First-principles data

Task: estimate the DFT (r2SCAN) result for LiZrCuAu3 [R3m, no. 160] (remark: doubtful: the cell and its end members may not have kept one structure).
Answer: mixing energy relative to LiZrCu4 and LiZrAu4 in the F-43m structure -65.65 meV per atom

Task: estimate the MACE-MPA-0 (machine-learned potential) result for LiZrCu2Au2 [Imm2, no. 44] (remark: doubtful: the cell and its end members may not have kept one structure).
Answer: mixing energy relative to LiZrCu4 and LiZrAu4 in the F-43m structure -77.95 meV per atom